formula, case, theory, remark, result
"amorphous mixed oxide of indium, gallium and zinc in the atomic proportions 3:2:1", "Ga atom (with a share of the trapped electrons; neighbours O at 1.85, 1.89 and 1.92 Å; nearest metal In at 2.69 Å; 1.4 Å from the defect) at an O vacancy (charge 0; the missing O was bonded to 3 In and 1 Ga; nearest metals Ga at 1.4 Å, In at 1.8 Å, In at 2.3 Å, In at 2.9 Å and Ga at 3.7 Å)", HSE06 on r²SCAN geometries, such values missed their lab check; a learned potential made the glass; the structure isn't a minimum in HSE06, C_Q (e²qQ/h) of ⁷¹Ga -15.5 MHz; η (EFG) 0.41
gaseous Ga(NEt2)3, name: tris(diethylamido)gallium, ωB97M-V//ωB97X-D3(BJ), -, IP_vert 7.42 eV
isolated neutral Be–Cs diatomic system, "lowest electronic state found, unrestricted calculation", scalar-relativistic r²SCAN, -, N↑ − N↓ at 0.9 Å separation 3; N↑ − N↓ at 1 Å separation 3; N↑ − N↓ at 1.1 Å separation 3; N↑ − N↓ at 1.2 Å separation 3; N↑ − N↓ at 1.3 Å separation 3; N↑ − N↓ at 1.4 Å separation 3
"amorphous mixed oxide of indium, gallium and zinc in the atomic proportions 2:1:1", "O atom (bonded to 1 Ga and 2 Zn at 1.84 to 1.89 Å), quenched structure 6, no defects", LAK on r²SCAN geometries, such values missed their lab check; a learned potential made the glass, ¹⁷O quadrupole coupling constant (C_Q) 5.32 MHz